Mo(PhEt)2 adsorbed on Mo(321) precovered with 7.8 H per nm², 1.67 nm² cell, PhEt: ethylbenzene by rev-vdW-DF2 (remark: this method missed its lab check on clean surfaces; an adsorbate's ring lies on the surface, and has nearly left its metal) → adsorption energy E$_{ads}$ (negative = bound) -4.99 eV, change in adsorption energy relative to the clean surface (positive = weaker binding) 0.76 eV